crystal; symmetry; case; theory; remark; result
Hf2CN; R-3m; interstitial B; r²SCAN; with one N atom pushed out of its site; volume that one added B atom takes up 14.0 Å³
BeHg3Se4; No. 121; B at an interstitial site; r²SCAN+rVV10; -; "volume that one added B atom takes up 13.7 Å³; change of the cell's net moment with one B atom added 0.00 μB"
CuPd3Ca4; No. 25; B at an interstitial site; r²SCAN; -; "volume that one added B atom takes up 17.1 Å³; change of the cell's net moment with one B atom added 0.00 μB"
α-strontium metasilicate; No. 15; B at an interstitial site; r²SCAN; -; "volume that one added B atom takes up 6.5 Å³; change of the cell's net moment with one B atom added 1 μB"
NiAs-type palladium monotelluride; -; B at an interstitial site; r²SCAN; -; "volume that one added B atom takes up 20.0 Å³; change of the cell's net moment with one B atom added 0.00 μB"
In6Cd3Mg2; No. 2; B at an interstitial site; r²SCAN; -; "volume that one added B atom takes up 9.5 Å³; change of the cell's net moment with one B atom added 0.00 μB"
γ-Nb4N3; No. 139; B at an interstitial site; r²SCAN; -; "volume that one added B atom takes up 5.2 Å³; change of the cell's net moment with one B atom added 0.00 μB"
BeCd3Se4; No. 215; B at an interstitial site; r²SCAN+rVV10; -; "volume that one added B atom takes up 24.2 Å³; change of the cell's net moment with one B atom added 0.73 μB"
D03 CoFe3; No. 225; B at an interstitial site; r²SCAN; -; "volume that one added B atom takes up 8.4 Å³; change of the cell's net moment with one B atom added -0.60 μB"
RuNiS4; No. 14; B at an interstitial site; r²SCAN; -; "volume that one added B atom takes up 9.7 Å³; change of the cell's net moment with one B atom added 1 μB"
ordered NiGe0.125Si0.875; No. 2; B at an interstitial site; r²SCAN; -; "volume that one added B atom takes up 5.3 Å³; change of the cell's net moment with one B atom added 0.00 μB"
Sn2AgSb3; No. 9; B at an interstitial site; r²SCAN+rVV10; -; "volume that one added B atom takes up -12.4 Å³; change of the cell's net moment with one B atom added 0.00 μB"
Zr3SiO8; No. 121; B at an interstitial site; r²SCAN; -; "volume that one added B atom takes up 17.4 Å³; change of the cell's net moment with one B atom added 1 μB"
Ti2SiC; P63/mmc; interstitial B; r²SCAN; -; "volume that one added B atom takes up 1.3 Å³; change of the cell's net moment with one B atom added 0.00 μB"
Y4C7; No. 14; B at an interstitial site; r²SCAN; -; "volume that one added B atom takes up 6.1 Å³; change of the cell's net moment with one B atom added 0.00 μB"
Zr3ScN4; No. 221; B at an interstitial site; r²SCAN; with one N atom pushed out of its site; volume that one added B atom takes up 15.0 Å³
Mn4Si7; P-4c2; interstitial B; PBEsol; -; "volume that one added B atom takes up 5.9 Å³; change of the cell's net moment with one B atom added 1.75 μB"
SnBeAg2Te4; No. 121; B at an interstitial site; r²SCAN+rVV10; -; "volume that one added B atom takes up -1.6 Å³; change of the cell's net moment with one B atom added 0.00 μB"
InTe5; No. 8; B at an interstitial site; r²SCAN+rVV10; -; "volume that one added B atom takes up 35.3 Å³; change of the cell's net moment with one B atom added 0.00 μB"
Bi3Sc4Te; No. 65; B at an interstitial site; r²SCAN+rVV10; -; "volume that one added B atom takes up 8.7 Å³; change of the cell's net moment with one B atom added 0.00 μB"
Hf2ZrN2; R-3m; interstitial B; r²SCAN; -; "volume that one added B atom takes up 5.1 Å³; change of the cell's net moment with one B atom added 0.00 μB"
ilmenite-type LiNbO3; R-3; interstitial B; r²SCAN; -; "volume that one added B atom takes up 3.0 Å³; change of the cell's net moment with one B atom added 1 μB"
In3GaBi4; P-43m; interstitial B; r²SCAN+rVV10; -; "volume that one added B atom takes up -146.6 Å³; change of the cell's net moment with one B atom added 0.00 μB"
Th5Pr3As8; No. 166; B at an interstitial site; r²SCAN+rVV10; 4f moments left out; "volume that one added B atom takes up 5.1 Å³; change of the cell's net moment with one B atom added 0.00 μB"